Simulation summary

crystal  space group  system  functional  result
trigonal TaZrCN  P3m1  uniaxial strain ∥ [1-100]: +1.2%  DFT (PBEsol)  mean density of states in a window of roughly ±0.2 eV centred on E_F 0.721 states/eV per atom; avg. Fermi velocity v_F 2.962 10⁵ m/s; strain energy E_s 1.977 meV per atom; uniaxial stress (+ tensile, − compressive) 4.875 GPa
IrPd2NiSi4  Pm  -  DFT (PBEsol)  mean density of states in a window of roughly ±0.2 eV centred on E_F 0.230 states/eV per atom
orthorhombic WVN₂  Pmma  -  DFT (r2SCAN)  mean density of states in a window of roughly ±0.2 eV centred on E_F 0.484 states/eV per atom
hexagonal GaBNP  P-6m2  -  rSCAN  mean density of states in a window of roughly ±0.2 eV centred on E_F 0.238 states/eV per atom